Computed values

With PBE+U, we obtain for V₅Ca₃Sr₃O₁₅ (P1, no. 1) a maximum site-projected spin moment of 1.660 μ_B. Calculations on nickel(II) chloride (P3̄m1, no. 164) with rev-vdW-DF2 yield a maximum site-projected spin moment of 1.423 μ_B. As measured, NiCl2 (CdCl2 type, R-3m) has an ordered moment of 2.11 μB (for Ni).